{"formula": "a free-standing (001) film of 6 cation layers cut from polar orthorhombic (Pca21) ZrO2", "case": "polar axis c, with 1 NH3 taken up on each face per 27 Å² cell, faces named by its polarization as cut", "xc": "HSE06 on r2SCAN+rVV10 geometries", "remark": "not checked against measurements", "energy of the crystal that it was cut from relative to the bulk monoclinic (P21/c) phase [meV per cation]": 62.7}
{"formula": "freestanding (112)-oriented tetragonal Hf₀.₅Zr₀.₅O₂ (P42/nmc) thin film with a thickness of 8 cation layers", "case": "indexed on a 3.6 × 3.6 × 5.2 Å cell, Hf and Zr in alternate planes, with 1 × (3 O replaced by 2 N) on each face per 37 Å² cell", "xc": "one-shot HSE06 on r2SCAN+rVV10 orbitals and geometries", "remark": "not checked against measurements", "energy of the crystal that it was cut from relative to the bulk monoclinic (P21/c) phase [meV per cation]": 125.9}
{"formula": "free-standing (011) slab of polar orthorhombic (Pca21) HfO₂ with 8 cation layers", "case": "polar c axis, 1×2 supercell, 1 OH⁻ adsorbed on the positive surface and as many H⁺ on the negative surface per 74 Å² cell", "xc": "r2SCAN on r2SCAN+rVV10 geometries", "remark": "not checked against measurements", "energy of the crystal that it was cut from relative to the bulk monoclinic (P21/c) phase [meV per cation]": 61.7}